DFT results

| crystal | space group | theory | calculated onset above band gap [eV] | onset of direct absorption at 10 per μm [eV] | direct absorption at 589 nm [per μm] | efficiency of an ideal solar cell 0.5 μm thick by direct absorption [%] |
|---|---|---|---|---|---|---|
| C14H20MnN2O14 | P-1 | r2SCAN+U+rVV10 shifted to the HSE06 gap | 1.25 | 3.85 | 0.00 | 1.9 |
| calcium magnesium silicide | Pnma | r2SCAN shifted to the HSE06 gap | 0.80 | 1.62 | 58 | 3.1 |
| K5OBrCl2 | Immm | r2SCAN+rVV10 shifted to the HSE06 gap | 0.68 | 6.31 | 0.00 | 4.7 |
| Ca4SnS5 | I4/mmm | r2SCAN shifted to the HSE06 gap | 0.00 | 1.74 | 16 | 25.0 |
| Sr3CoC3N3 | P63/m | r2SCAN shifted to the HSE06 gap | 0.60 | 2.38 | 0.023 | 11.8 |
| ZnGeP | C2/m | r2SCAN shifted to the HSE06 gap | 0.44 | 1.81 | 13 | 9.9 |
| AmFrI3 | Cmcm | r2SCAN+rVV10 shifted to the HSE06 gap | 0.07 | 3.23 | 0.00 | 18.5 |
| C10H12I8N2Te | C2/c | r2SCAN+rVV10 shifted to the HSE06 gap | 0.01 | 1.57 | 37 | 31.3 |